Simulation summary

Experimentally, Li2SiO3 (amorphous) has a refractive index of 1.559 (at 589 nm).
Task: estimate the r2SCAN meta-GGA result for lithium metasilicate [Cc, No. 9].
Answer: lowest zone-center optical phonon frequency (negative if imaginary) 192.9 cm^-1, mean clamped-ion dielectric constant 2.575 and directionally averaged long-wavelength refractive index 1.605

Q: What does r2SCAN meta-GGA give for Ga4Sn [C2/m, No. 12] (remark: without LO-TO splitting)?
A: The top zone-centre optical mode is 216 cm^-1.

Task: estimate the MACE-MPA-0+D3(BJ) (machine-learned potential) result for Li2TlBiI4Br2 [P1, No. 1].
Answer: Voigt–Reuss–Hill shear modulus 6.61 GPa, E_Hill 17.18 GPa, VRH Poisson's ratio 0.300, vL (polycrystal) 2.154 km/s, aggregate shear-wave velocity VS 1.150 km/s and Debye temperature from elastic constants 115.4 K

Task: estimate the r2SCAN meta-GGA result for Al4GeO8 [C2/m] (-1% uniaxial strain along [100]).
Answer: longest Al–X distance (X = first-shell neighbor) 1.981 Å and mean transverse strain ε_trans 0.250 %

Task: estimate the DFT (PBEsol) result for ScPd5As [P4/mmm, No. 123].
Answer: bulk modulus B0 170 GPa

Q: What does HSE06 hybrid DFT give for PdPtSn4 [P4/mmm, No. 123]?
A: The cell volume per atom is 22.5 Å3/atom.

Q: What does HSE06 hybrid DFT give for Hg4SSe2Te [C2/m] (remark: without LO-TO splitting)?
A: The top zone-centre optical mode is 180 cm^-1.

Task: estimate the r2SCAN+SOC result for Mg2ScPd3 [P4/mmm].
Answer: cell volume per atom 16.5 Å3/atom